DFT results

Calculations on Pd3Cu (space group I4/mmm) with MGGAC yield a mean Fermi velocity of 2.448 10⁵ m/s.
Calculations on Pt3Al (space group P-6m2) with DFT (PBEsol) (remark: doubtful) yield a mean Fermi velocity of 6.434 10⁵ m/s.
Calculations on AuInSb2 (space group P4mm) with DFT (PBEsol) (remark: doubtful) yield a mean Fermi velocity of 9.042 10⁵ m/s.
Calculations on Ir₃Co (space group #221) with DFT (PBEsol) (remark: doubtful) yield a mean Fermi velocity of 3.843 10⁵ m/s.
Calculations on AlGa₂Ge (space group #123) with OFR2 (remark: doubtful) yield a mean Fermi velocity of 11.60 10⁵ m/s.
With DFT-LDA, we obtain for LaScZn₂ (space group #225) a mean Fermi velocity of 2.780 10⁵ m/s.
Calculations on FeSi (space group #221) (+2% biaxial strain in (110), no Poisson relaxation) with DFT (PBEsol) (remark: doubtful) yield a mean Fermi velocity of 1.653 10⁵ m/s.
Calculations on Ru₂CuAl (space group #123) with rev-vdW-DF2 (remark: doubtful) yield a mean Fermi velocity of 3.875 10⁵ m/s.
Calculations on Cu₂PtNi (space group #47) with vdW-DF-C09 yield a mean Fermi velocity of 2.488 10⁵ m/s.
Calculations on RuIrGa2 (space group P4/mmm) with vdW-DF2 (remark: doubtful) yield a mean Fermi velocity of 6.262 10⁵ m/s.
Calculations on HfAu2In (space group Fm-3m) with HISS (remark: doubtful) yield a mean Fermi velocity of 10.32 10⁵ m/s.
Calculations on Ti₃Pd (space group #139) with OFR2 yield a mean Fermi velocity of 1.901 10⁵ m/s.
With r2SCAN+rVV10, we obtain for NiAs-type TiSe (+1% isotropic strain within the (11-20) plane) (remark: doubtful) a mean Fermi velocity of 2.430 10⁵ m/s.
With DFT-LDA, we obtain for TaNbNi₂ (space group #123) (remark: doubtful) a mean Fermi velocity of 4.460 10⁵ m/s.
With r2SCAN+D3(BJ), we obtain for Se (space group C2/m) (at 4 GPa) (remark: doubtful) a mean Fermi velocity of 5.725 10⁵ m/s.
With DFT-LDA, we obtain for MgScPtRh (space group #216) a mean Fermi velocity of 4.139 10⁵ m/s.
Calculations on La₂YGa (space group #123) (at the lattice parameters of La₂YSn) with DFT (PBEsol) yield a mean Fermi velocity of 2.794 10⁵ m/s, a Drude plasma energy (mean over directions) of 3.579 eV, a Drude plasma energy (in the basal plane) of 3.589 eV, a Drude plasma energy (along c) of 3.558 eV, a resistivity times mean free path, ρλ (mean over directions) of 14.45 10⁻¹⁶ Ω m² and a resistivity times mean free path, ρλ (in the basal plane) of 14.72 10⁻¹⁶ Ω m².
Calculations on Y₂CuIn (space group #123) with r2SCAN meta-GGA (remark: doubtful) yield a mean Fermi velocity of 3.844 10⁵ m/s.
With DFT-LDA, we obtain for TiNbAl₂ (space group #225) (at the lattice parameters of TiNbRu₂) a mean Fermi velocity of 3.707 10⁵ m/s.
Calculations on Ni2CuGa (space group P4/mmm) with r2SCAN+rVV10 (remark: doubtful) yield a mean Fermi velocity of 3.853 10⁵ m/s.
With DFT-LDA, we obtain for 1T-SiTe₂ a mean Fermi velocity of 5.754 10⁵ m/s.
Calculations on MoSi2 (space group P4/mmm) (on the lattice of MoAl2) with rev-vdW-DF2 (remark: doubtful) yield a mean Fermi velocity of 6.584 10⁵ m/s.
With DFT (PBEsol), we obtain for In₂SnPb (space group #119) (ε_[010] = -1%, uniaxial) (remark: doubtful) a mean Fermi velocity of 9.788 10⁵ m/s.
With SOGGA, we obtain for HfZr3 (space group Pmm2) (remark: doubtful) a mean Fermi velocity of 2.866 10⁵ m/s.